Calculated properties

DFT-LDA run on Co3 Pd1 Si8 (Cmmm) finished: ΔEf = -0.55 eV/atom
DFT (PBE) run on O4 Si1 Ti1 (I4₁md) finished: ΔEf = -2.75 eV/atom